Calculated properties

1. MoWSSe₃ [P3m1], 1 + 1 superlattice: DFT-LDA hole mass (harmonic mean over directions) 0.854 m_e
2. SiGeTeS3 [P2], 2 + 2 superlattice: GGA-PBE (remark: doubtful) hole mass (harmonic mean over directions) 1.765 m_e
3. CsCaYTe₃ [Cmcm]: GGA-PBE hole mass (harmonic mean over directions) 0.994 m_e
4. Zn₄TeSeS₂ [P4̄m2], 2 + 2 superlattice: GGA-PBE (remark: doubtful) hole mass (harmonic mean over directions) 0.311 m_e
5. Cs2Cd2Br3Cl3 [R-3m], 1 + 1 superlattice: r²SCAN hole mass (harmonic mean over directions) 0.716 m_e
6. Li₂AgAuPd₂O₄ [Pmm2], 1 + 1 superlattice: DFT-LDA hole mass (harmonic mean over directions) 0.435 m_e
7. cubic LaAlO3 [Pm-3m]: GGA-PBEsol (remark: doubtful) hole mass (harmonic mean over directions) 0.884 m_e
8. ScInGa₂O₆ [P3̄m1], 1 + 1 superlattice: r²SCAN hole mass (harmonic mean over directions) 2.453 m_e
9. MgCdHg₂Te₄ [Pc], 2 + 2 superlattice: GGA-PBE hole mass (harmonic mean over directions) 0.097 m_e
10. WMoSe₂Te₂ [P3m1]: DFT-LDA hole mass (harmonic mean over directions) 1.045 m_e
11. SnSiC₂ [P6₃mc]: GLLB-SC hole mass (harmonic mean over directions) 0.496 m_e
12. TiSiO₄ [Cmmm]: GGA-PBE hole mass (harmonic mean over directions) 1.898 m_e